Calculated properties

Task: estimate the GGA-PBE result for HfZr2Nb2N5 in R3m (+1% uniaxial strain along [0001]).
Answer: N(E) within ~0.2 eV of E$_{F}$ 0.359 states/eV per atom, elastic strain energy 0.961 meV per atom and uniaxial stress (+ tensile, − compressive) 2.891 GPa